Computed values

compound & functional & remark & activation enthalpy of diffusion in the [001] direction, including any defect formation enthalpy [eV] & activation enthalpy of diffusion in the [1-20] direction, including any defect formation enthalpy [eV] \\
\hline
diffusion of Hf along the fcc Ir Σ5 (210)[001] symmetric tilt GB & GGA-PBEsol & the same calculation in r2SCAN missed its lab check & 3.28 & 3.87 \\